DFT results

Calculations on Au3InBi [P3m1] (+3% biaxial strain in the (0001) plane, other dimensions held) with OFR2 yield a N(E) within ~0.2 eV of E$_{F}$ of 0.345 states/eV per atom and a direction-averaged in-plane stress σ$_{ip}$ (positive for tension) of 4.780 GPa.

Calculations on MoSeTe [P3m1] (on the lattice of MnSeTe) with DFT-LDA yield a N(E) within ~0.2 eV of E$_{F}$ of 0.434 states/eV per atom and an average Fermi velocity of 3.357 10⁵ m/s.

Calculations on TaNb4N5 [R-3m] (at 3 GPa) with DFT-LDA yield a N(E) within ~0.2 eV of E$_{F}$ of 0.470 states/eV per atom.

With DFT-LDA, we obtain for In7Te [Fm-3m] (remark: doubtful: the k-mesh, or the interpolation on it, may be too coarse) a N(E) within ~0.2 eV of E$_{F}$ of 0.385 states/eV per atom.

Calculations on ScRuAl5 [P4/mmm] with vdW-DF2 yield a N(E) within ~0.2 eV of E$_{F}$ of 0.405 states/eV per atom.

Calculations on NbFe6Ir [P4/mmm] with r2SCAN+SOC yield a N(E) within ~0.2 eV of E$_{F}$ of 0.465 states/eV per atom, a maximum spin magnetic moment on a single atom of 2.810 Bohr magnetons and a largest orbital moment magnitude on any atom of 0.066 Bohr magnetons.

With TM, we obtain for Zr4C2SbS [P-6m2] a N(E) within ~0.2 eV of E$_{F}$ of 0.337 states/eV per atom.

Calculations on tetragonal Co$_{4}$PtAl$_{5}$ [P4/mmm, tetragonal] (-1.6% biaxial strain parallel to (001)) with GGA-PBEsol yield a N(E) within ~0.2 eV of E$_{F}$ of 0.310 states/eV per atom, a strain-induced change in total energy of 5.462 meV/atom and a direction-averaged in-plane stress σ$_{ip}$ (positive for tension) of -4.755 GPa.

With DFT-LDA, we obtain for beta-Cr$_{2}$N [P$\bar{3}$1m, trigonal] a N(E) within ~0.2 eV of E$_{F}$ of 1.024 states/eV per atom.

Calculations on tetragonal Ca$_{3}$ScPt$_{4}$ [P4/mmm, tetragonal] with PBEsol+SOC (remark: doubtful) yield a N(E) within ~0.2 eV of E$_{F}$ of 0.501 states/eV per atom.

With LAK, we obtain for hexagonal Cu$_{6}$AlSn [P$\bar{6}$m2, hexagonal] a N(E) within ~0.2 eV of E$_{F}$ of 0.295 states/eV per atom.

Calculations on CrCd3 [Pm-3m] with WC (remark: not the ground state) yield a N(E) within ~0.2 eV of E$_{F}$ of 0.510 states/eV per atom, an average Fermi velocity of 7.651 10⁵ m/s, a near-E$_{F}$ spin polarization of -9.11 %, a G$_{H}$ of 25.76 GPa, a modulus of elasticity (Hill average) of 69.35 GPa and a C$_{11}$ of 90.20 GPa.

Calculations on rhombohedral VS$_{2}$ [R$\bar{3}$m, rhombohedral] with rVV10 (remark: not the ground state; doubtful) yield a N(E) within ~0.2 eV of E$_{F}$ of 0.769 states/eV per atom and an average Fermi velocity of 2.907 10⁵ m/s.

Calculations on tetragonal VCo$_{5}$Cu$_{2}$ [I4/mmm, tetragonal] with GGA-PBEsol (remark: doubtful) yield a N(E) within ~0.2 eV of E$_{F}$ of 1.338 states/eV per atom, a near-E$_{F}$ spin polarization of -51.57 % and a maximum spin magnetic moment on a single atom of 1.136 Bohr magnetons.

Calculations on rhombohedral Ni$_{2}$AgIn$_{4}$ [R$\bar{3}$m, rhombohedral] with optB88-vdW yield a N(E) within ~0.2 eV of E$_{F}$ of 0.467 states/eV per atom.

With r2SCAN meta-GGA, we obtain for Pd2CuSn [P4/mmm] (at 4 GPa) a N(E) within ~0.2 eV of E$_{F}$ of 0.379 states/eV per atom and an average Fermi velocity of 7.236 10⁵ m/s.

Calculations on rhombohedral Ta$_{2}$Nb$_{2}$VC$_{5}$ [R3m, rhombohedral] with GGA-PBEsol yield a N(E) within ~0.2 eV of E$_{F}$ of 0.383 states/eV per atom.

With DFT-LDA, we obtain for Mn3B4 [Immm] (-2.4% biaxial strain in the (100) plane) a N(E) within ~0.2 eV of E$_{F}$ of 0.703 states/eV per atom, a near-E$_{F}$ spin polarization of 0.19 % and a maximum spin magnetic moment on a single atom of 1.272 Bohr magnetons. Experiment gives unstrained Mn3B4 (orthorhombic, Immm) an ordered moment of 0.44 μB (for Mn, 4.2 K, Mn II site).

With rSCAN, we obtain for SrCuBi [P-6m2] a N(E) within ~0.2 eV of E$_{F}$ of 0.223 states/eV per atom and an average Fermi velocity of 3.749 10⁵ m/s.

Calculations on monoclinic Co$_{2}$Cu$_{4}$Al [C2/m, monoclinic] (biaxially strained by -3% in the (001) plane, cell otherwise fixed) with GGA-PBEsol yield a N(E) within ~0.2 eV of E$_{F}$ of 0.640 states/eV per atom, a maximum spin magnetic moment on a single atom of 0.000 Bohr magnetons and a direction-averaged in-plane stress σ$_{ip}$ (positive for tension) of -13.40 GPa.

With LAK, we obtain for tetragonal CaNi$_{2}$AlIn [I$\bar{4}$m2, tetragonal] a N(E) within ~0.2 eV of E$_{F}$ of 0.569 states/eV per atom.

Calculations on ZrTiFe7 [Cm] with r2SCAN meta-GGA (remark: doubtful) yield a N(E) within ~0.2 eV of E$_{F}$ of 0.636 states/eV per atom, a near-E$_{F}$ spin polarization of -33.98 % and a maximum spin magnetic moment on a single atom of 2.509 Bohr magnetons.

Calculations on tetragonal ScRuZn$_{5}$ [P4/mmm, tetragonal] (-1.2% biaxial strain parallel to (001)) with r2SCAN meta-GGA yield a N(E) within ~0.2 eV of E$_{F}$ of 0.552 states/eV per atom, a strain-induced change in total energy of 1.353 meV/atom and a direction-averaged in-plane stress σ$_{ip}$ (positive for tension) of -0.997 GPa.

Calculations on tetragonal CoPt$_{2}$Pd$_{2}$ [I4/mmm, tetragonal] (under 10 GPa) with GGA-PBEsol yield a N(E) within ~0.2 eV of E$_{F}$ of 1.280 states/eV per atom, a near-E$_{F}$ spin polarization of -12.28 %, a maximum spin magnetic moment on a single atom of 1.896 Bohr magnetons, an E$_{MAE}$ (easy axis > 0) of 0.755 meV/atom, a K$_{MCA}$ (> 0 for an easy axis) of 8.991 MJ/m³ and an orbital magnetic moment of the most magnetic element of 0.053 Bohr magnetons.